r2SCAN on HSE06 geometries gives Nb on Zr's site next to Si on Zr's site in monoclinic ZrO2 (P21/c) (charge 0, spin 1/2, about C1 symmetry, nucleus: Zr with 7 O at 2.03 to 2.36 Å, 3.5 Å from the atom with the most spin) (remark: hardly checked against measurements for such a metal; the isotropic part is numerically unsure by about 3 MHz; the isotropic part lacks core polarization; in a test radical the isotropic part was over 25% off the all-electron value) an isotropic ⁹¹Zr hyperfine coupling a of -5.30 MHz.
DD-PBE0 on HSE06 geometries gives Y on Hf's site next to interstitial H in HfZrO4 (Pc) (polar orthorhombic phase, Hf and Zr in alternate (001) planes, charge +1, spin 1/2, about C1 symmetry, nucleus: Zr with 7 O at 2.09 to 2.27 Å, 2.11 Å from the atom with the most spin) (remark: the isotropic part is numerically unsure by about 3 MHz; the isotropic part lacks core polarization) an isotropic ⁹¹Zr hyperfine coupling a of 10.0 MHz.